First-principles data

crystal & space group & theory & remark & E_f [eV/atom] \\
\hline
RuNbLaKO6 & F-43m & DFT (PBEsol) & - & -2.42 \\
PbAlZr3Hf3 & R-3 & LAK & doubtful: it includes the strain energy of another functional's geometry & -0.06 \\